polar o-HfO2 co-doped on the cation sublattice with Al (6.25%) and Ta (6.25%), (001) film at 0% biaxial strain, one quasi-random Hf28Al2Ta2O64 cell, uniform polarization reversal with the polar and spacer layers swapping roles by r2SCAN+rVV10 (remark: not checked against measurements) => barrier height for polarization switching 50.0 meV per formula unit, ΔE between final and initial polarization states, E_final − E_initial, with dopants kept on their original sites 9.4 meV per formula unit, P_sp (half the switching charge along c) 48.9 μC cm⁻²
SiC (P63mc), Si-site Al at the C core of the vacancy-type Frank partial dislocation, 4H polytype, Burgers vector 1/4[0001], line along ⟨11-20⟩, fault plane (0001), lowest core structure found, one defect per 12.3 Å of line by HSE06 on r2SCAN geometries (remark: the same calculation in r2SCAN missed its lab check in Si) => defect–dislocation binding energy for q = -1, positive for attraction 0.84 eV
PtAl2 (Fm-3m), Si migration by the vacancy mechanism, on Al's site, paired with a vacancy of Al by PBEsol on r2SCAN geometries (remark: the same calculation in r2SCAN missed its lab check) => activation energy of diffusion at a fixed vacancy concentration 1.31 eV
β-Si3N4(0001) with 6.0 NH2 and 6.0 NH per nm², etch step (*N)2(*NH)SiF + HF(g) + iPrOH(g) → (*N)2SiF2···*NH2 + CH3(CH(CH3)(OH))(g) (HF adding across the Si-N back bond (to *NH), with iPrOH as the proton's relay), 1.50 nm² cell by HSE06-D3(BJ)//r2SCAN+rVV10 (remark: not checked against measurements) => E_ads of both molecules together before reaction (negative if bound) -1.33 eV, ΔE_rxn (separated reactants → separated products) 0.22 eV, reaction energy from the separated reactants to the adsorbed products, before desorption -0.47 eV, desorption energy of the volatile product 0.69 eV
IrAl3 (P63/mmc), Na3As-type structure, in tension along [0001], other stresses relaxed by r2SCAN => lateral strain ε_lat normal to the plane containing the load axis and [2-1-10] at 1% longitudinal tensile strain -0.1 %, lateral strain ε_lat normal to the plane containing the load axis and [2-1-10] at 2.5% longitudinal tensile strain -0.2 %, lateral strain ε_lat normal to the plane containing the load axis and [2-1-10] at 5% longitudinal tensile strain -0.5 %, lateral strain ε_lat normal to the plane containing the load axis and [2-1-10] at 7.5% longitudinal tensile strain -0.7 %, lateral strain ε_lat normal to the plane containing the load axis and [2-1-10] at 10% longitudinal tensile strain -0.9 %, lateral strain ε_lat normal to the plane containing the load axis and [2-1-10] at 12.5% longitudinal tensile strain -1.1 %
amorphous ternary oxide containing gallium and zinc in a mole ratio of 1 to 2, O atom (bonded to 2 Ga and 1 Zn; 3.61 Å from the defect) (the lower in shift of 2 such) at an O vacancy (charge +2; the missing O was bonded to 4 Zn; nearest metals Zn at 2.2 Å, Zn at 2.6 Å, Zn at 2.8 Å, Ga at 3.1 Å and Zn at 3.3 Å) by r2SCAN (remark: not checked against measurements; a learned potential made the glass; includes a lasting rearrangement of the glass; without the cell's charged background, about 0.2 eV higher per unit of positive charge; with the core hole its sign may differ) => initial-state O 1s core-level binding energy shift relative to the O average in the defect-free film -0.25 eV, initial-state oxygen 1s core-electron binding energy minus that of the same atom without the defect 0.01 eV
near-interface N dangling-bond defect (N bonded to two Si) with additional F in Si3N4/Si(001), 4.4 Å into the amorphous Si3N4 from interface 1 by HSE06 (remark: one site in one model) => total spin moment in charge state 0 0.00 μB, shortest interatomic distance from the F atom to a bonded neighbour, N, charge state 0 1.426 Å, IAO partial charge on F (charge state 0) -0.24 e
amorphous Al2O3 with a surface fluorine density of 7.2 nm⁻², surface Al atom (bonded to F and 4 O, and to C of the adsorbate; 1.8 Å below the adsorbate-free surface's top heavy atom) beside intact adsorbed CF2, coverage 0.90 per nm² by r2SCAN+rVV10 (remark: one small patch, and a learned potential made the glass; the surface is metastable, as it has a lower form; at best metastable, as a reacted form is lower) => Al-F bond distance 1.82 Å, smallest bond length d(Al–O) 1.85 Å, maximum bond distance r_max(Al–O) 2.02 Å, substrate–adsorbate bond distance d(Al–C) 2.14 Å
gaseous BCl2(OH), name: dichloro(hydroxy)borane by binary-encounter-Bethe (BEB) theory on G0W0 levels//ωB97X-D3(BJ) (remark: not checked against measurements) => total electron ionization cross section at 100 eV 9.71 Å², total electron ionization cross section at 200 eV 7.74 Å², total electron ionization cross section at 500 eV 4.55 Å², total electron ionization cross section at 1000 eV 2.76 Å²
a shorted capacitor of polar (Pca21) ZrO2 (111) between Ru(0001) electrodes, 6 cation planes thick, hcp Ru strained to fit the film, abrupt single-domain model, polarization counted from cubic fluorite, with 1/2 H added for each outermost cation at its top interface, polarized toward the top interface by TASK on r2SCAN+rVV10 geometries (remark: the same calculation in HSE06 missed its lab check) => electron Schottky barrier height with polarization pointing away from the interface 1.97 eV, φ_Bn at the interface where P points from the film into the electrode 2.08 eV, hole injection barrier at the electrode from which the polarization points away 3.14 eV, φ_Bp at the interface where P points from the film into the electrode 3.03 eV
cubic BN (F-43m) containing 5.3×10²¹ cm⁻³ substitutional S on N sites (6.25% site fraction), periodic array of neutral dopants, at the undoped r2SCAN lattice, no spin-orbit coupling by HSE06 on r2SCAN geometries (remark: not checked against measurements) => rigid-band Fermi level above the CBM of the pristine host at the same electron density 1.160 eV, rigid-band DOS at E_F of the host at the same n-type carrier concentration 7.8e+21 per eV per cm³
adsorbate-free Ir(111), band of the C-H stretch of CH bonded to two C and Ir (the lower in wavenumber of 2 such; one mode per cell) at the reacting site after the step RuCp2 → Ru(C5H5)* + C5H5*, 1.0 nm² cell by PBEsol (remark: the product may have lower forms) => mean length of the bonds involved in the stretch 1.099 Å